DFT results

Calculations on the reaction Si-H* + SiHCl3 → Si-SiHCl2* + HCl (ligand exchange on a hydrogen-ended surface) on silicon (100)-(2×1) surface, dimer dangling bonds each saturated by one H (surface supercell of 1.18 nm²) with transition-state theory on HSE06-D3(BJ)//r2SCAN+rVV10 (remark: not checked against measurements) yield a log10(k/s⁻¹) from the adsorbed state at 300 °C of -3.4 and a log10(k/s⁻¹) from the adsorbed state at 400 °C of -1.0.